DFT results

* RbFe3O5 (P-1): r2SCAN largest atomic moment 3.88 μB, magnetisation 0.00 T, lead of parallel spins over the best other order -108 meV per magnetic atom
* K₂PtBr₅ (No. 63): r²SCAN+rVV10 density 4.37 g/cm³, energy above competing phases 53 meV/atom, cohesive energy 3.09 eV/atom, states at Fermi level 0.06 per eV per atom
* MnFeRe2O8 (P1): r²SCAN+U density 7.50 g/cm³, energy above competing phases 36 meV/atom
* KCo₂S₃ (No. 63): r2SCAN largest atomic moment 2.11 μB, magnetisation 0.00 T, size of the spin polarisation at Fermi level 0.0 %, lead of parallel spins over the best other order -94.3 meV per magnetic atom